DFT results

L11 CoPt (space group R-3m); DFT (PBEsol); density of states within about 0.2 eV of the Fermi level: 1.036 states/eV per atom; mean Fermi velocity: 4.009 10⁵ m/s; spin polarisation near the Fermi level: -64.12 %; largest spin moment on one atom: 1.848 μB [measured: CoPt (CuAuI type, P4/mmm): ordered moment 1.6 μB (for Co, ordered)]
marcasite FeTe2 (space group Pnnm), (010) surface, 18.8 Å film; DFT (LDA) (remark: doubtful); density of states within about 0.2 eV of the Fermi level: 0.668 states/eV per atom
PdNb2S6 (space group C2/m); DFT (r2SCAN); density of states within about 0.2 eV of the Fermi level: 0.138 states/eV per atom
orthorhombic Ta2WSi6 (space group C222), (001) face, 19.6 Å film; AM05; density of states within about 0.2 eV of the Fermi level: 0.494 states/eV per atom